With binary-encounter-Bethe (BEB) theory on G0W0 levels//ωB97X-D3(BJ), we obtain for gaseous MoSF3 (name: trifluorosulfidomolybdenum) (remark: not checked against measurements) a peak total electron-impact ionization cross section of 11.3 Å² and an electron energy at the peak of the ionization cross section of 92 eV. Calculations on gaseous CaI2 (name: calcium diiodide) with binary-encounter-Bethe (BEB) theory on G0W0 levels//ωB97X-D3(BJ) (remark: this method missed its lab check) yield a peak total electron-impact ionization cross section of 15.6 Å². Calculations on gaseous InFCl2 (name: dichlorofluoroindium) with binary-encounter-Bethe (BEB) theory on G0W0 levels//ωB97X-D3(BJ) (remark: this method missed its lab check) yield a peak total electron-impact ionization cross section of 11.2 Å². With binary-encounter-Bethe (BEB) theory on Hartree-Fock orbitals with an ωB97M-V threshold, we obtain for gaseous AlH3(NEtMe2) (name: (ethyldimethylamine)trihydridoaluminium (DMEAA)) (remark: this method missed its lab check) a peak total electron-impact ionization cross section of 16.9 Å².